First-principles data

Formula  Space group  Theory  Remark  Effective mass of electrons [m_0]
cubic LiTaIrGa intermetallic  F-43m  HSE06  -  0.38
rhombohedral MgHg3ZnS5 (magnesium mercury zinc sulfide)  R3m  r2SCAN  -  0.09
triclinic Al1 Au1 S1 Se1  P-1  PBEsol  -  0.25
triclinic Ga1 In1 O8 Sb2  P-1  PBEsol  -  0.21
tetragonal Cd5 O1 S4  I-4m2  LDA  -  0.08
tetragonal ordered K2S0.5Se0.5  P4/mmm  PBEsol  -  0.33
Ba2PtH4  I4/mmm  r2SCAN  -  0.53
orthorhombic Rb2Pd3Se4 (rubidium palladium selenide)  Fmmm  AM05  -  0.72
monoclinic Gd2 In2 S1 Se5  Cm  HSE06+D3(BJ)  -  0.18
tetragonal Cd1 Cl2 Fr1 I1  P4/mmm  LDA+SOC  -  0.16
monoclinic As3 Cl2 I1 Sr6  C2/m  r²SCAN+SOC  doubtful  0.45
tetragonal K1 Li1 Na1 Te4 V1  I-4  WC  -  0.56
rhombohedral Al1 B2 Ga2 P5  R3m  HSE06  -  0.36
tetragonal Ge2 O8 Si1 Sn1  P-4  TASK  -  0.76
Ba5Sb2OS  P4/mmm  PBEsol  -  0.19
cubic Sr2RuH6 (strontium ruthenium hydride)  Fm-3m  LDA  -  0.68
CaLiP  P63/mmc  rev-vdW-DF2  -  0.50
Mg4Te7O  R3  LDA  doubtful: the gap is so narrow that the bands may be inverted  0.48
trigonal Be2HgZnTe4 (beryllium mercury zinc telluride)  P3m1  MGGAC  -  0.52
rhombohedral Rb4BeP2 (rubidium beryllium phosphide)  R-3m  LDA  -  0.28
rhombohedral La2ZnPtO6 (lanthanum zinc platinum oxide)  R-3  HSE06  -  1.00
orthorhombic Al2 S2 Se2 Sr1  Cccm  rMGGAC  -  0.74
tetragonal Cl4 K2 Se1  I4/mmm  WC  doubtful  0.79
Rb2InGaS4  P2/m  r2SCAN  -  0.30
tetragonal Ba2Al3GaTe8 (barium aluminum gallium telluride)  P-42m  r2SCAN  -  0.32
Mg4ZnSe5  I-4m2  r2SCAN  -  0.20
rhombohedral S1 Se1 Te2 Zn4  R3m  LDA  doubtful: the gap is so narrow that the bands may be inverted  0.08
MgAg2SiSe2S2  Pc  HLE16  -  0.33
orthorhombic PbZnSe2 (lead zinc selenide)  Pmn21  TASK  -  0.53
orthorhombic Ag1 P1 S4 Sn1  Imma  r2SCAN  doubtful: the gap is so narrow that the bands may be inverted  0.35
LaFBrI  R3m  rVV10  doubtful  2.01
rhombohedral ScIn3GaN5 (scandium indium gallium nitride)  R3m  mTASK  -  0.16